Computed values

Compound; Case; Theory; Remark; NQCC C_Q for ¹⁷O [MHz]
amorphous InGaZnO4 of low density (4.75 g/cm³); "O atom (bonded to 2 Ga and 1 Zn; 3.16 Å from the defect) at interstitial H (charge +1; as a hydroxyl; nearest metals Ga at 2.4 Å, Ga at 2.6 Å, Zn at 2.7 Å, Zn at 2.9 Å and In at 3.2 Å)"; LAK on r2SCAN geometries; "such values missed their lab check; a learned potential made the glass"; 4.84